In3Ga2AlAs6 in P1, S substituting for As (site 1 of 3), 1 in 18
functional: r2SCAN+D4+SOC
remark: doubtful: it includes the strain energy of another functional's geometry
ΔE_sub: 0.15 eV

tetragonal Ti4Zn in I4/mmm, #139, Vac_Ti^0 center (next to 8 Ti and 4 Zn), Ti-rich case, periodic cell with 25 atoms
functional: HSE06
remark: doubtful: it includes the strain energy of another functional's geometry
E_form: 1.97 eV

tetragonal Cu4MnSe4 in I-42m, #121
functional: PBEsol
net magnetic moment μ: 0.33 Bohr magnetons per atom

monoclinic Hg3ZrS2Cl6 in P2_1/c, #14, Ga_Hg center (site 1 of 2), 1 of 6 replaced
functional: HSE06
remark: doubtful: a missing or small moment may come from starting with too little spin, or none
calculated largest spacing between adjacent energy levels near the Fermi level: 2.452 eV
calculated HOMO-LUMO gap: 0.000 eV

tetragonal SrHN (110) in I4mm, #107, 13.2 Å slab
functional: rev-vdW-DF2
E_vac − E_VBM: 2.56 eV

W3MoSe2Te6 in P-6m2, neutral Se-on-Te antisite (site 1 of 3), 36-atom cell, from the pure elements
functional: HSE06
remark: doubtful: it includes the strain energy of another functional's geometry
E_form: -0.74 eV

monoclinic PbCd3S4 (010) in Cm, #8, 4.2 Å slab
functional: LDA
remark: doubtful: it includes the strain energy of another functional's geometry
surface energy: 0.38 J m-2

monoclinic Pt2Pd8Bi (100) in C2/m, #12, 13.8 Å slab
functional: PBEsol
surface energy: 2.24 J m-2

K2AuSb in Cmcm
functional: HSE06
calculated largest spacing between adjacent energy levels near the Fermi level: 1.457 eV
calculated HOMO-LUMO gap: 1.457 eV

ZnAl3 in C2/m, (010) surface, 5.6 Å film
functional: PBEsol
mean NN distance: 2.677 Å
distance between the top and bottom atomic planes of the slab: 4.224 Å
separation of the closest pair of atoms: 2.590 Å

monoclinic Pb2CN2BrCl in Cm, #8
functional: SG4
electron effective mass: 0.65 mₑ

Ta5Fe in P4/mmm, (101) surface, 12.1 Å film
functional: MS-B86bl
net magnetic moment μ: 0.11 Bohr magnetons per atom

monoclinic Sc2GaAlN4 (010) in C2/m, #12, 7.7 Å slab
functional: r2SCAN+SOC
electron affinity: 2.71 eV

trigonal Y3Ni2AuIn3 in P31m, #157
functional: HSE06
near-Fermi-level density of states (DOS, window half-width ≈ 0.4 eV): 0.440 states/eV per atom

tetragonal CaAl2Te4 (100) in I422, #97, 16.0 Å slab
functional: LDA
electron affinity: 4.22 eV

LaCoN3 in C2/m, (010) surface, 4.0 Å film
functional: r²SCAN
E_vac − E_VBM: 3.11 eV

HfSn4S9Se in Cm, sheet, 1 layer
functional: HSEsol
electron effective mass: 0.76 mₑ

tetragonal Fr2NiF4 in I4/mmm, #139
functional: HSE06
remark: doubtful
electron effective mass: 4.62 mₑ

Ba2Au5Ga in I4mm, (100) surface, 13.0 Å film
functional: PBEsol
remark: doubtful: the cells may differ in a second way, such as a distortion that only some of them made, so their differences needn't come from the stated change
surface energy: 0.76 J m-2

monoclinic Ga6AlAs7 in C2, #5, Ga_As^0 center (site 1 of 4), 56-atom supercell, referenced to the pure elements
functional: r²SCAN
remark: doubtful
E_form: 2.64 eV

hexagonal YScIr (10-10) in P-62m, #189, 12.2 Å slab
functional: PBEsol
near-Fermi-level density of states (DOS, window half-width ≈ 0.2 eV): 1.022 states/eV per atom

hexagonal lutetium oxyselenide in P6_3/mmc, #194
functional: r²SCAN
calculated band-gap energy: 2.46 eV

orthorhombic MnAu14Ge in Amm2, #38, Mn_Au^0 center (site 6 of 7), 32-site supercell
functional: r²SCAN
average nearest-neighbor outward relaxation at the defect site: -0.036 Å
max. displacement of host atoms: 0.071 Å

tetragonal Nb5CrMn4 (110) in P4/mmm, #123, 8.6 Å slab
functional: AM05
net magnetic moment μ: 0.45 Bohr magnetons per atom